Computed values

rev-vdW-DF2 gives the band of the bend of NH bonded to three Al (mixed with the Mo-O stretch of O bonded to Mo; the lower in wavenumber of 2 such; one mode per cell) at the reacting site after the step N-H* + MoO2Cl2 → N-MoO2Cl* + HCl on AlN(10-10) surface with each top-layer Al capped by one NH2 and each top-layer N by one H (A_cell = 0.9 nm²) (remark: the product may have lower forms) a ν̃_harm of 955 cm⁻¹.

transition-state theory on PBEsol with r2SCAN+rVV10's prefactor gives a lone aluminum adatom at a B step on Al(111) whose edge has copper in every second site (remark: the same calculation in r2SCAN+rVV10 missed its lab check on barriers; the added element's arrangement is assumed; only a scale, as the barrier is under 3 kT) an intralayer hop rate per path on the terrace, 400 °C of 2.3e+11 s⁻¹.

rev-vdW-DF2 gives the reaction Cu(hfac)(vtms)* → Cu(CF3C(O)CC(CF3)O)(vtms)* + H* on Al/Cu-terminated η2-CuAl(001) (axes b < c < a) (hfac: hexafluoroacetylacetonate, vtms: vinyltrimethylsilane, SiC5H12) (remark: the barrier may be too low, as DFT didn't follow the whole path; a much lower path may exist; it probably has a faster way to split) a transition-state C–H bond length for the bond being broken of 1.48 Å, an abs(ν_imag) at the TS, rigid slab of 931 cm⁻¹, a net charge on the adsorbate at the saddle point (Bader partitioning) of -1.99 e and a change in forward activation energy on including zero-point energy of -0.18 eV.

r2SCAN ΔSCF on r2SCAN+rVV10 geometries predicts that an O atom (in C3NiO3; bonded to C; one of 3 alike) of the adsorbed product of the step Ni(CO)4 → Ni(CO)3* + CO on α-cristobalite SiO2(101) slab with single (Q3) silanols at a coverage of 4.9 nm⁻² (0.61 nm⁻² coverage) (remark: its lab check passed, but had no case like this; the product may have lower forms) has an O 1s binding energy (referenced to the vacuum level of the adsorbate-free surface, calibrated to one measured line) of 539.21 eV, an O 1s chemical shift referenced to the substrate's own O 1s line of 1.24 eV, an initial-state contribution to the O 1s core-level shift relative to the substrate peak of 1.63 eV and an O 1s core-level shift from the substrate line (final-state part only) of -0.39 eV.

HISS predicts that an H atom in an interstitial position near the boundary between orthorhombic HfO2(100) and amorphous Al2O3 (depth 6.3 Å in o-HfO2 (from interface 2), 1 O neighbours at q = +1, 2 Hf neighbours at q = -1) (remark: one site in one model; shallow levels aren't counted; its depth differs with its charge) has a lowest-formation-energy charge state at the VBM of orthorhombic HfO2 of 1 e and a thermodynamically stable charge state at EF = E_CBM of orthorhombic HfO2 of -1 e.

r²SCAN predicts that the Mg_{Al}-H_{i} complex in rhombohedral AlLaO3 (R-3c, No. 167) (in the q = -2 charge state) (remark: such values missed their lab check, which had only other elements) has an initial-state chemical shift of the La 3d binding energy with respect to the defect-free host, averaged over 2 atoms located 2.5 Å from the center of the defect of -0.82 eV, an initial-state ΔBE(Al 2p) vs. defect-free crystal (single atom at r = 3.1 Å from defect center) of -0.34 eV, an initial-state ΔBE(Al 2p) vs. defect-free crystal (single atom at r = 3.2 Å from defect center) of -0.35 eV, an initial-state chemical shift of the La 3d binding energy with respect to the defect-free host, averaged over 2 atoms located 3.5 Å from the center of the defect of -0.61 eV and an initial-state ΔBE(Al 2p) vs. defect-free crystal (single atom at r = 4.2 Å from defect center) of -0.08 eV.

ωB97M-V//ωB97X-D3(BJ) gives the gas-phase ion-pair formation e⁻ + CoCp(C2Me2)(CO) → CoCp(C2Me2)⁻ + CO⁺ + e⁻ (C2Me2: 2-butyne) (remark: not checked against measurements; the double hybrid and the other functionals disagree) a 0 K thermochemical threshold energy of 14.15 eV.

RPBE//rev-vdW-DF2 gives MoCl4 on CH3-precovered Mo(321) (7.2 CH3/nm²) (lateral cell area: 1.11 nm²) (remark: the same calculation in rev-vdW-DF2 missed its lab check on clean surfaces; the layer rearranges into a higher form than its reference, and a lower one may exist; an adsorbed state may be short-lived; it may split as it lands; the search may have missed a lower arrangement of the layer) a coverage-induced change in adsorption energy from the clean surface (positive if weaker) of 3.69 eV.

r²SCAN gives an O atom (bonded to 1 In, 1 Ga and 2 Zn at 1.87 to 2.38 Å) in amorphous oxide with a metal composition of In:Ga:Zn = 1:3:2 (defect-free, melt-quenched sample 6) (remark: such values missed their lab check; a learned potential made the glass) a ¹⁷O quadrupole coupling constant (C_Q) of 4.30 MHz and an asymmetry parameter of the nuclear quadrupole interaction of 0.21.

r2SCAN+rVV10 gives a Si atom (bonded to 2 N and 2 C) of intact adsorbed SiMe2(NMe2)2 on F-terminated monoclinic HfO2(001) (7.6 bridging F/nm²) (0.95 nm⁻² coverage) (remark: one of several forms of this termination; the surface is metastable, as it has a lower form) a shortest Si–N bond length of 1.71 Å, a maximum Si–N bond length of 1.85 Å, a shortest Si–C bond length of 1.86 Å, a maximum Si–C bond length of 1.88 Å and a z − z(top heavy atom of the adsorbate-free surface) of 2.8 Å.

optB88-vdW//rev-vdW-DF2 predicts that the Cl-transfer step from adsorbed Al(CH3)2Cl to the Rh(100) surface, Al(CH3)2Cl* → Al(CH3)2* + Cl* (remark: this method puts whole depositions too far uphill) has a reaction energy for separately adsorbed reactants and products of -0.18 eV.

GGA-PBEsol gives the band of the twist of BH2 bonded to Si and Sn (mixed with the bend of SiH bonded to B, two Si and Sn; one mode per cell) at the reacting site after the step BH3(g) → BH2* + H* (at the two atoms of one dimer (bare Si and bare Sn)) on Si(001)-2×1 surface without adsorbates (A_cell = 2.4 nm²) (remark: not checked against measurements; the product may have lower forms; rough, from few k-points) an infrared intensity per cell, sum of the two in-plane polarizations of 1.9 km/mol.

HSE06 ΔSCF on r2SCAN+rVV10 geometries predicts that a C atom (bonded to 2 H and C, and to Ga of the surface) of intact adsorbed C2H4 on clean GaN(10-10) slab (1.01 nm⁻² coverage) (remark: not checked against measurements) has a C 1s core-level shift with respect to C bound to 2 H and another C in gaseous C2H4 of -2.40 eV.

RPBE gives Ge dangling-bond defect of the Ge_2O≡Ge type near the interface of SiO2 on Ge(001) (0.6 Å into the Ge from interface 1, total charge 0, reaction: Ge• + H2 → Ge-H + H) (remark: one path at one site in one model; not checked against measurements) an energy of the separated products relative to the separated reactants of 1.74 eV.

r2SCAN+rVV10 gives the reaction O-SnCl3* + H2O → O-SnCl2(OH)* + HCl (co-reactant's ligand exchange; following O-H* + SnCl4 → O-SnCl3* + HCl; the grafted Sn is bonded to one O and one OH of the surface) on amorphous InGaZnO4 surface with 6.9 OH groups per square nanometer (lateral cell size 1.16 nm²) (remark: not checked against measurements; one patch of a glass that a learned potential made) a reaction energy with reactants and products at infinite separation of 0.25 eV.

PBE0-D3(BJ)/SMD//B3LYP-D4 gives the cleavage of the Al–As bond by HBr in water for the AlCl2(H2O)-AsH2 cluster model of AlAs (3 additional explicit water molecules, 1 M preassociated etchant, direct pathway without adduct formation) (remark: this method missed its lab check; another path, with a much lower barrier, may be taken instead; the metal has fewer neighbors than in many solids, so may react far more easily than its film; the metal may hold too few waters; ωB97M-V's barriers on metals are below measured ones) a Gibbs free energy barrier at 25 °C (largest rise from the reactants or any preceding minimum) of 44.2 kJ/mol and a log₁₀(k_TST/s⁻¹) per bond (25 °C, [preassociated etchant] = 1 M) of 5.1.

optB88-vdW//rev-vdW-DF2 predicts that NH3 adsorbed on Si-terminated NbSi2(10-12) precovered with 5.9 N per nm² (1.53 nm² cell) (remark: the same calculation in rev-vdW-DF2 missed its lab check on clean surfaces; the surface itself rearranges; the layer rearranges into a lower form than its reference; an adsorbed state may be short-lived) has a ΔE_ads (negative for stable adsorption) of -1.08 eV and a coverage-induced change in adsorption energy from the clean surface (positive if weaker) of -0.19 eV.

HSE gives Sc on Si's site next to interstitial O in 4H-SiC (P63mc) (in its lowest form at each charge) (remark: not checked against measurements) a ΔE_form at ε_vol = -1.5% (hydrostatic), q = -1, EF at VBM of 418 meV, a ΔE_form at ε_vol = +1.5% (hydrostatic), q = -1, EF at VBM of -409 meV, a change in defect formation energy at -2% biaxial strain in the (001) plane for charge state -1, with the Fermi level at the VBM of 1302 meV, a change in defect formation energy at +2% biaxial strain in the (001) plane for charge state -1, with the Fermi level at the VBM of -1420 meV, a formation energy at -1% strain under [100] uniaxial stress relative to the unstrained crystal, charge state -1, energetically most favourable orientation, Fermi level at the valence band maximum of 73 meV and a formation energy at +1% strain under [100] uniaxial stress relative to the unstrained crystal, charge state -1, energetically most favourable orientation, Fermi level at the valence band maximum of -368 meV.

r²SCAN gives a Zn atom (bonded to 4 O; 3.92 Å from the defect) at an O vacancy holding one H (charge -1; as H on metal; the missing O was bonded to 1 Ga and 3 Zn; nearest metals Zn at 1.8 Å, Zn at 1.9 Å, Ga at 2.3 Å, Zn at 2.4 Å and Zn at 3.3 Å) in non-crystalline Ga-Zn oxide of metal composition Ga:Zn = 1:2 (remark: such values missed their lab check; a learned potential made the glass; metals trap two of the electrons, and in HSE06 such forms are almost never as stable as charge +1; includes a lasting rearrangement of the glass) an electric quadrupole interaction constant C_Q(⁶⁷Zn) of -29.0 MHz and an asymmetry parameter of the nuclear quadrupole interaction of 0.72.

harmonic transition-state theory on optB88-vdW//rev-vdW-DF2 gives Al(CH3)3(a) + NiCl2(a) → Al(CH3)3Cl(a) + NiCl(a) on a Ni(111) surface (remark: the same calculation in rev-vdW-DF2 missed its lab check on barriers; only an estimate, as no saddle converged) a log10 of the forward rate constant in s⁻¹ at 200 °C, per site at unit coverages of 6.7, a log10 of the forward rate constant in s⁻¹ at 300 °C, per site at unit coverages of 7.5 and a log10 of the forward rate constant in s⁻¹ at 400 °C, per site at unit coverages of 8.1.

detailed balance with unit sticking on r2SCAN+rVV10//rev-vdW-DF2 gives RuCp2 adsorbed on Al/Ru-terminated RuAl(110) (remark: the same calculation in rev-vdW-DF2 missed its lab check on binding energies; the slab's lower magnetic state isn't used) a log10 k_des(200 °C) in s⁻¹ of 5.9, a log10 k_des(300 °C) in s⁻¹ of 7.7 and a log10 k_des(400 °C) in s⁻¹ of 8.9.

r2SCAN ΔSCF on HSE06 geometries predicts that a Si atom (bonded to 3 O at 1.60 to 1.65 Å and 1 Cl at 2.01 Å; bonded to the added Cl; 4.6 Å into the amorphous SiO2 from the interface at the Si face (0001) of 4H-SiC) at a Si dangling bond (backed by three O) with added Cl (charge 0; 5.0 Å into the amorphous SiO2 from the interface at the Si face (0001) of 4H-SiC) in a stack of SiO2/4H-SiC (polar faces) (remark: atoms' shifts narrowly missed their lab check; one small model of the interface; the frozen core made Si's shifts 12% too large in test molecules; includes this model's interface dipole) has a ΔBE(Si 2p) vs. the interior average of defect-free 4H-SiC of 2.56 eV.

ωB97M-V/SMD//B3LYP-D4 gives the aqueous oxidation of the Ge-Ge bond of Ge(OH)3-GeH3 (a cluster model of germanium) by H2O2 with F⁻ (3 further explicit waters, etchant at 1 mol/L, its parts already together, multistep oxidation) (remark: this method missed its lab check) a Gibbs energy change ΔG for forming the prereaction complex from the separated reactants at 25 °C of 11.4 kJ/mol, a G(TS1) − G(separated reactants) for Ge–O bond formation with H transfer at 25 °C of 50.3 kJ/mol, a Gibbs free energy of the intermediate (adduct) relative to the separated reactants at 25 °C of 49.4 kJ/mol and a ΔG of the product complex vs. separated reactants (25 °C) of -353.2 kJ/mol.

RPBE on r2SCAN geometries predicts that vacancy-mediated copper diffusion in AlOs (Pm-3m, No. 221) (on the Al sublattice, in a pair with one Al vacancy) (remark: not checked against measurements; an upper bound; a lower path may be missing; activation energies built on it missed their lab check) has a migration energy for three-dimensional diffusion of 3.06 eV and a highest saddle-point energy for solute jumps, relative to the most stable solute–vacancy pair of 1.15 eV.